DFT results

1. Ga1 In1 O4 Zn1 (P2/m), complex formed by a N-on-O substitution and a Sn-on-Ga substitution, Ga and Zn ordered in rows, charge 0, on the O site with 2 Ga at 1.88 to 2.15 Å and 2 Zn at 1.97 Å, atom: N with 1 Ga at 1.88 Å, 2 Zn at 1.95 to 1.96 Å and 1 Sn at 2.06 Å, part of the defect: r²SCAN ΔSCF (remark: such values missed their lab check) core-level N 1s binding-energy shift (relative to N on O's site at charge -1) 0.76 eV, initial-state part of the N 1s shift (relative to N on O's site at charge -1) 0.80 eV, final-state (screening) part of the N 1s shift (relative to N on O's site at charge -1) -0.04 eV
2. the reaction SiCl3N(CH3)2* → N(CH3)2* + SiCl3* on Si-terminated PtSi(011) (axes b < a < c): optB88-vdW//rev-vdW-DF2 (remark: the same calculation in rev-vdW-DF2 missed its lab check) activation barrier from the adsorbed reactant 0.62 eV, energy of the transition state relative to the gas-phase reactant -0.37 eV
3. periclase (MgO), Co-on-Mg substitution, charge q = 0, 2S = 3: r²SCAN + T-matrix and Boltzmann transport (remark: this method missed its lab check; leaves out scattering by the defect's spin or reorientation) threshold defect concentration (lowering the lattice thermal conductivity at 300 K by 10%) 5.4e+19 cm⁻³
4. carbon-doped oxide (SiCOH) with two CH3 for every three Si (amorphous Si27C18O45H54 model), reaction Si-O + H2S → Si-SH + H-O of one molecule with one Si-O bond, one scissile bond of 1.63 Å selected for a low-lying transition state, with 4 O around the target Si and 2 Si around the leaving O, whose other bond is at 126° to it: PBE0-D3(BJ) on r²SCAN+rVV10 geometries (remark: the glass is a bond-switching model) computed gap of the cell at Γ (before the molecule comes) 7.88 eV, computed gap of the cell at Γ (with the molecule beside it, before it reacts) 6.45 eV, computed gap of the cell at Γ (at the transition state) 6.49 eV, computed gap of the cell at Γ (in the product) 7.04 eV
5. dissociation of adsorbed Al(N(CH3)2)I2 into adsorbed AlI2 and adsorbed N(CH3)2 on Al/Sc-terminated Al3Sc(111): optB88-vdW//rev-vdW-DF2 (remark: this method puts whole depositions too far uphill) reaction energy (each species adsorbed separately) 0.46 eV
6. reaction Ta((CH3)3CN)(N(CH3)2)3(g) + 3 SiH2Cl2(g) → TaSi2(s) + CH3C(CH2)CH3(g) + 2 CH3NCH2(g) + SiCl2(g) + 2 HCN(g) + 9/2 H2(g) + 4 HCl(g): optB88-vdW//rev-vdW-DF2 (remark: this method missed its lab check, putting depositions too far uphill) electronic reaction energy 11.49 eV, reaction free energy with each gas at 1 bar (200 °C) 3.33 eV, reaction free energy with each gas at 1 bar (300 °C) 1.89 eV, reaction free energy with each gas at 1 bar (400 °C) 0.43 eV
7. 4H-SiC, F-on-C substitution, polytype: 4H, site: C (hexagonal), charge: +3 e: r²SCAN (remark: rough, as a distortion around the defect is nearly unstable) stretching force constant between F and Si (the nearest Si) -0.4 eV/Å², stretching force constant between F and Si (the 2nd to 3rd nearest Si) -2.7 eV/Å², stretching force constant between F and Si (the 4th nearest Si) -2.1 eV/Å²
8. Si0.5Ge0.5(100) with all dimers as OH–Si–Ge–H, alternating in orientation along the row, surface Si atom (bonded to O and 2 Ge, and to O of the adsorbate; 0.9 Å below the adsorbate-free surface's top heavy atom) beside reacted O2 (inserted into a surface Si-Si bond), surface concentration Γ = 0.82 nm⁻²: r²SCAN ΔSCF on r²SCAN+rVV10 geometries (remark: one random arrangement of the alloy; other products may be lower) core-level Si 2p3/2 binding energy (from the vacuum level of the adsorbate-free surface, calibrated to one measured line) 105.22 eV, core-level Si 2p3/2 binding-energy shift (relative to the substrate's own line) 1.58 eV, initial-state part of the Si 2p3/2 shift (relative to the substrate's own line) 0.90 eV, final-state (screening) part of the Si 2p3/2 shift (relative to the substrate's own line) 0.68 eV
9. reaction CoCp(CO)* → Co(Cp)* + CO* on Si-terminated CoSi2(111): harmonic transition-state theory on optB88-vdW//rev-vdW-DF2 (remark: the same calculation in rev-vdW-DF2 missed its lab check on barriers) log10 of the forward rate constant in s⁻¹ (200 °C) 8.2, log10 of the forward rate constant in s⁻¹ (300 °C) 9.1, log10 of the forward rate constant in s⁻¹ (400 °C) 9.8, log10 of the backward rate constant in s⁻¹ (300 °C, per site at unit coverages) 1.4
10. aqueous cleavage of the Sn-O bond of Sn(OH)3-OZn(OH)(H2O)2 (a cluster model of an oxide of In, Ga, Zn or Sn, such as IGZO or ITO) by OH⁻, 3 extra explicit H2O, [etchant] = 1 M, hydrolysis pathway: ωB97M-V/SMD//B3LYP-D4 (remark: this method missed its lab check; the metal has fewer neighbors than in many solids, so may react far more easily than its film; the metal may hold too few waters; ωB97M-V's barriers on metals are below measured ones; forms with a further bridge, which can be much lower, were left out) Gibbs energy barrier at 25 °C (largest rise from the reactants or any minimum reached first) 55.5 kJ/mol, log10 of the Eyring rate per bond in s⁻¹ (25 °C, 1 mol/L of etchant) 3.1
11. β-Si3N4, complex formed by a Si-on-N antisite defect and a missing N atom, charge +1, spin 1/2, on the N site with 3 Si at a mean 1.73 Å and the N site with 3 Si at a mean 1.74 Å, about C1 symmetry, nucleus: N with 3 Si at 1.71 to 1.73 Å, 1.73 Å from the atom with the most spin: HSE06 principal ¹⁴N hyperfine value (smallest in size) 16.9 MHz, principal ¹⁴N hyperfine value (middle in size) 17.2 MHz, principal ¹⁴N hyperfine value (largest in size) 24.5 MHz, core-polarization part of the isotropic ¹⁴N hyperfine coupling -1.88 MHz
12. zinc blende GaAs (F-43m), Li in an interstitial position, charge +1, atom: Ga with 4 As at 2.44 to 2.50 Å and 1 Li at 2.89 Å, 2.9 Å from the defect: r²SCAN ΔSCF (remark: such values missed their lab check, which had only other elements; one k-point can split like atoms by about 0.3 eV) core-level Ga 2p binding-energy shift (relative to the perfect crystal) 0.32 eV, initial-state part of the Ga 2p shift (relative to the perfect crystal) 0.33 eV, final-state (screening) part of the Ga 2p shift (relative to the perfect crystal) -0.01 eV
13. a shorted capacitor of polar (Pca21) Hf0.5Zr0.5O2 (001) between W(110) electrodes, 8 cation planes thick, ordered alloy, bcc W strained to fit the film, abrupt single-domain model, polarization counted from cubic fluorite, with 1/2 H added for each outermost cation at its top interface, polarized away from the top interface: r²SCAN+rVV10 (remark: not checked against measurements; includes any change in the interface's reconstruction) energy change from the stoichiometric interface (relative to H2 at 0 K, uncorrected) -0.46 eV per H added
14. A15 Mo3Ga, after r2SCAN structural relaxation: r²SCAN + spin-orbit coupling product ρλ of resistivity and mean free path (constant mean free path) 13.3 ×10⁻¹⁶ Ω m²
15. RuO* + * → Ru* + O* on Ru(10-11), with * a surface site: harmonic transition-state theory on RPBE//rev-vdW-DF2 log10 of the forward rate constant in s⁻¹ (200 °C) 10.4, log10 of the forward rate constant in s⁻¹ (300 °C) 10.9, log10 of the forward rate constant in s⁻¹ (400 °C) 11.2, log10 of the backward rate constant in s⁻¹ (300 °C, per site at unit coverages) 8.0
16. adsorbate-free AlAs(110), reaction Be (adatom) + Al (top layer) → Be (top layer) + Al (adatom) (an adatom's exchange into the top layer), periodic surface cell, 1.36 nm²: HSE06-D3(BJ)//r²SCAN+rVV10 (remark: not checked against measurements) reaction energy -0.20 eV
17. gas-phase reaction ReO3(OtBu) → ReO3(OH) + Me2C=CH2: PBE0-D3(BJ) (remark: not checked against measurements) reaction enthalpy at 298 K 93.2 kJ/mol, reaction entropy at 298 K and 1 bar 181 J/(mol K)
18. α-cristobalite SiO2(101) surface with 2.4 OSi(CH3)3 and 2.4 OH groups per nm², C atom (bonded to H, O and 2 C) of intact adsorbed AlMe2(OiPr), surface concentration Γ = 0.61 nm⁻²: r²SCAN ΔSCF on r²SCAN+rVV10 geometries (remark: not checked against measurements; one of several forms of this termination) core-level C 1s binding-energy shift (relative to C bonded to H, O and 2 C in gaseous AlMe2(OiPr)) -1.52 eV, initial-state part of the C 1s shift (relative to C bonded to H, O and 2 C in gaseous AlMe2(OiPr)) -0.72 eV, final-state (screening) part of the C 1s shift (relative to C bonded to H, O and 2 C in gaseous AlMe2(OiPr)) -0.80 eV
19. a-InGaZnO (In:Ga:Zn = 4:1:1), In atom (bonded to 5 O at 2.08 to 2.18 Å), quenched sample no. 1, free of defects: r²SCAN with semicore states (remark: such values missed their lab check, which had only other elements; a learned potential made the glass; the sign means little, as η is near 1) quadrupole coupling C_Q of ¹¹⁵In 186 MHz
20. wet-chemical Ge-Si bond oxidation in native-oxide-capped SiGe (cluster model Ge(OSiH3)3-SiH3) by aqueous HO2⁻, extra explicit H2O: 3, etchant: 1 mol/L, reaction type: multistep oxidation: ωB97M-V/C-PCM//B3LYP-D4 (remark: this method missed its lab check; the vibrations don't confirm a saddle) Gibbs energy of the first transition state relative to the separated reactants (Ge-O forms, 25 °C) 23.1 kJ/mol
21. interstitial molecular O2 in amorphous indium zinc oxide (In:Zn = 1:5), at a site beside a void where it rests at charge 0 as a triplet O2 molecule, with O bonded to Zn at 2.27 Å, and O bonded to Zn at 2.34 Å, Zn at 2.50 Å: r²SCAN (remark: a learned potential made the glass; not checked against measurements, and a related check on crystals missed; one site in one model; in a larger cell the conduction band may take its electrons) effective correlation energy U 0.80 eV
22. Si-I, Ag on a lattice site, charge 0, spin 1/2, about Cs symmetry, nucleus: Si with 4 Si at 2.35 to 2.36 Å, 3.78 Å from the atom with the most spin, mean of 4 alike: r²SCAN on HSE06 geometries (remark: not the lowest state that a search found; not HSE06's ground state; may be spin-contaminated; sensitive to the k-mesh; rough, as it's sensitive to the k-mesh; the isotropic part lacks core polarization) isotropic ²⁹Si hyperfine coupling a -23.8 MHz, axial ²⁹Si hyperfine coupling b (A∥ = a + 2b) -4.41 MHz
23. hydroxylated (001) surface of anatase TiO2 with 4.7 terminal OH groups per nm², C atom (in C2H5S; bonded to 2 H, C and S) of the adsorbed product of the step OH* + EtSH → SEt* + H2O, surface concentration Γ = 0.78 nm⁻²: PBEsol ΔSCF on r²SCAN+rVV10 geometries (remark: not checked against measurements; the real surface's full reconstruction is left out; the product may have lower forms) core-level C 1s binding-energy shift (relative to C bonded to 2 H, C and S in gaseous EtSH) -1.24 eV
24. wurtzite GaN (P63mc), Sr on Ga's site, in its lowest form at each charge: HSE06 (remark: not checked against measurements) change in formation energy at a hydrostatic volume change of -1.5% (charge +1, Fermi level at the valence band top) 304 meV, change in formation energy at a hydrostatic volume change of +1.5% (charge +1, Fermi level at the valence band top) -299 meV, change in formation energy at -2% biaxial strain in the (001) plane (charge +1, Fermi level at the valence band top) 695 meV, change in formation energy at +2% biaxial strain in the (001) plane (charge +1, Fermi level at the valence band top) -583 meV, change in formation energy at -1% strain under uniaxial stress along [100] in the most favourable orientation (charge +1, Fermi level at the valence band top) 152 meV, change in formation energy at +1% strain under uniaxial stress along [100] in the most favourable orientation (charge +1, Fermi level at the valence band top) -91 meV